{"formula": "Lu2S2Te (0 1 0)", "sg": "Immm", "case": "5.2 Å film", "xc": "HISS", "ionization energy [eV]": 6.53}
{"formula": "NiRh2Zn4", "sg": "I4/mmm", "xc": "DFT (r2SCAN)", "average DOS within approximately ±0.4 eV of the Fermi level [states/eV per atom]": 0.234}
{"formula": "AlO6Sc2V", "sg": "R3", "case": "Ge_Al center, 1 in 4", "xc": "DFT (PBEsol)", "average DOS within approximately ±0.4 eV of the Fermi level [states/eV per atom]": 0.352, "spin polarisation in the vicinity of the Fermi level [%]": 99.93, "total magnetic moment per cell [μ_B]": 9, "largest atomic spin magnetic moment [μ_B]": 1.637}
{"formula": "Al4Ge2NiY", "sg": "R-3m", "xc": "DFT (PBEsol)", "lowest zone-centre optic mode frequency (negative when imaginary) [cm⁻¹]": 91.30}